Simulation summary

According to r2SCAN, RbBrF2 (space group P63/mmc, #194) ([0001], [1-100] shear strain component = +1.5%) has an avg. NN distance rNN of 2.189 angstrom, a shortest Br–neighbor distance in the first coordination shell of 1.977 angstrom and a maximum first-shell bond length around bromine of 1.977 angstrom.
According to r2SCAN, Nb3Ru4Ag (space group I4/mmm, #139) (constrained to the Nb3Ru4Cu lattice) has an avg. NN distance rNN of 2.635 angstrom and a mean bond length between the Ag site and its 14 nearest neighbours of 2.879 angstrom.